First-principles data

KNaO (Cmce) was studied in LDA, where its formation energy equals -1.28 eV per atom.

Within LDA, trigonal KGaPH (No. 156) is found to have an elastic Debye temperature of 374.4 K.